Simulation summary

| formula | case | theory | remark | result |
|---|---|---|---|---|
| free pair of neutral vanadium and tungsten atoms | lowest unrestricted SCF solution located | scalar-relativistic r²SCAN | - | net number of unpaired spins (1.3 Å apart) 1; net number of unpaired spins (1.4 Å apart) 1; net number of unpaired spins (1.5 Å apart) 1; net number of unpaired spins (1.6 Å apart) 1 |
| free pair of neutral scandium and gold atoms | lowest unrestricted SCF solution located | scalar-relativistic r²SCAN | - | net number of unpaired spins (0.3 Å apart) 4; net number of unpaired spins (0.35 Å apart) 0.00; net number of unpaired spins (0.4 Å apart) 0.00; net number of unpaired spins (0.45 Å apart) 0.00; net number of unpaired spins (0.5 Å apart) 4; net number of unpaired spins (0.6 Å apart) 4 |
| an isolated pair of neutral Sc and Ag atoms | lowest electronic state found, spin-unrestricted | scalar-relativistic r²SCAN | - | net number of unpaired spins (1.3 Å apart) 2; net number of unpaired spins (1.4 Å apart) 2; net number of unpaired spins (1.5 Å apart) 2; net number of unpaired spins (1.6 Å apart) 2; net number of unpaired spins (1.8 Å apart) 2; net number of unpaired spins (2 Å apart) 2 |
| free pair of neutral copper and rhenium atoms | lowest unrestricted SCF solution located | scalar-relativistic CCSD(T) | less sure, as one determinant describes the pair poorly; unlike r2SCAN's | net number of unpaired spins (1.2 Å apart) 2 |
| free pair of neutral krypton and antimony atoms | lowest unrestricted SCF solution located | scalar-relativistic r²SCAN | - | net number of unpaired spins (2.2 Å apart) 1; net number of unpaired spins (2.4 Å apart) 1; net number of unpaired spins (2.6 Å apart) 3; net number of unpaired spins (2.8 Å apart) 3; net number of unpaired spins (3 Å apart) 3; net number of unpaired spins (3.25 Å apart) 3 |
| free pair of neutral iron and technetium atoms | lowest unrestricted SCF solution located | scalar-relativistic r²SCAN | - | net number of unpaired spins (0.7 Å apart) 3; net number of unpaired spins (0.8 Å apart) 3; net number of unpaired spins (0.9 Å apart) 3; net number of unpaired spins (1 Å apart) 3; net number of unpaired spins (1.1 Å apart) 3; net number of unpaired spins (1.2 Å apart) 3 |
| free pair of neutral argon and lead atoms | lowest unrestricted SCF solution located | scalar-relativistic r²SCAN | - | net number of unpaired spins (2.2 Å apart) 2; net number of unpaired spins (2.4 Å apart) 2; net number of unpaired spins (2.6 Å apart) 2; net number of unpaired spins (2.8 Å apart) 2; net number of unpaired spins (3 Å apart) 2 |
| free pair of neutral carbon and oxygen atoms | lowest unrestricted SCF solution located | scalar-relativistic LDA | unlike r2SCAN's | net number of unpaired spins (0.05 Å apart) 0.00; net number of unpaired spins (0.25 Å apart) 0.00; net number of unpaired spins (0.3 Å apart) 0.00 |
| an isolated pair of neutral Co and Kr atoms | lowest electronic state found, spin-unrestricted | scalar-relativistic ωB97M-V | unlike r2SCAN's | net number of unpaired spins (0.4 Å apart) 1; net number of unpaired spins (2 Å apart) 1 |
| free pair of neutral iron and rubidium atoms | lowest unrestricted SCF solution located | scalar-relativistic r²SCAN | - | net number of unpaired spins (2 Å apart) 3; net number of unpaired spins (2.2 Å apart) 3; net number of unpaired spins (2.4 Å apart) 3 |
| free pair of neutral boron and antimony atoms | lowest unrestricted SCF solution located | scalar-relativistic CCSD(T) | unlike r2SCAN's | net number of unpaired spins (0.125 Å apart) 2; net number of unpaired spins (1.8 Å apart) 0.00 |
| an isolated pair of neutral Ar and Ca atoms | lowest electronic state found, spin-unrestricted | scalar-relativistic PBE0 | unlike r2SCAN's | net number of unpaired spins (0.25 Å apart) 0.00 |
| free pair of neutral vanadium and germanium atoms | lowest unrestricted SCF solution located | scalar-relativistic LDA | unlike r2SCAN's | net number of unpaired spins (2.2 Å apart) 5 |
| free pair of neutral iron and cobalt atoms | lowest unrestricted SCF solution located | scalar-relativistic LDA | unlike r2SCAN's | net number of unpaired spins (1.3 Å apart) 1; net number of unpaired spins (1.4 Å apart) 3; net number of unpaired spins (2 Å apart) 5 |
| an isolated pair of neutral H and F atoms | lowest electronic state found, spin-unrestricted | scalar-relativistic r²SCAN | - | net number of unpaired spins (0.05 Å apart) 0.00; net number of unpaired spins (0.07 Å apart) 0.00; net number of unpaired spins (0.1 Å apart) 0.00; net number of unpaired spins (0.125 Å apart) 0.00; net number of unpaired spins (0.15 Å apart) 0.00; net number of unpaired spins (0.2 Å apart) 0.00 |
| an isolated pair of neutral He and Sc atoms | lowest electronic state found, spin-unrestricted | scalar-relativistic LDA | unlike r2SCAN's | net number of unpaired spins (0.7 Å apart) 1 |